Calculated properties

Q: What does HSE06 hybrid DFT give for an O monovacancy paired with a Hf-for-Si substitution in α-quartz SiO$_2$ (P3$_2$21, trigonal) (charge +1, spin 1/2, about C1 symmetry, nucleus: O with 1 Si at 1.62 Å and 1 Hf at 1.88 Å, 4.02 Å from the atom with the most spin) (remark: this charge is never the stable one)?
A: The principal ¹⁷O hyperfine value (smallest in size) is -2.65 MHz, the principal ¹⁷O hyperfine value (middle in size) is -3.24 MHz, the principal ¹⁷O hyperfine value (largest in size) is -4.43 MHz and the core-polarization part of the isotropic ¹⁷O hyperfine coupling is -0.39 MHz.